Calculated properties

We ran r²SCAN-D4//ωB97X-D3(BJ) on the gas-phase dissociative ionization e⁻ + AlMe2Br → AlMeBr⁺ + CH3 + 2 e⁻ (remark: not checked against measurements) and found that its 0 K thermochemical threshold energy is 10.19 eV.

We ran r²SCAN+rVV10 on Si2Cl6 adsorbed on amorphous SiO2 with 4.1×10¹⁴ OH/cm² (1.45 nm² cell) (remark: one patch of a glass that a learned potential made; the slab has a lower form) and found that its closest Cl···H contact, Cl of the molecule to H of the surface is 2.35 Å.

When rhombohedral Mg2Ni3P (R-3m) ((11-20) top surface, current along [1-10-1], single crystal with fully diffuse surfaces) is calculated with r²SCAN + a Boltzmann size-effect model (remark: not checked against measurements; its bulk resistivity comes from a calculation that missed its lab check), the 295 K resistivity of a square nanowire, 5 nm × 5 nm cross-section is 31.4 uOhm cm, the 295 K resistivity of a square nanowire, 10 nm × 10 nm cross-section is 23.6 uOhm cm and the 295 K resistivity of a square nanowire, 20 nm × 20 nm cross-section is 19.5 uOhm cm.

When gaseous TeOF3 (name: trifluorooxotellurium) is calculated with r²SCAN-D4//ωB97X-D3(BJ) (remark: not checked against measurements; a ground state's spin is unsure), the AIE is 11.15 eV.